Calculated properties

formula	symmetry	system	method	result
Zn-doped GaAs (10^18.1 cm⁻³) grown at 875 °C with an anion share of 0.5	-	-	VASP (PBEsol with hybrid band edges)	log10 of the holes per cm³ 18.04; log10 of the compensating charge per cm³ 14.8; supersaturation -0.898 eV
Ba4Pd9Ag4	R-3m	-	DFT (r2SCAN)	net moment 0.00 μB per atom
Rb3W2Mo4As6	I4/mmm	(001) surface	DFT (r2SCAN)	surface energy 0.34 J/m²
CrIr(001) surface	Pmma	spin polarization neglected	DFT-PBE	work function 5.00 eV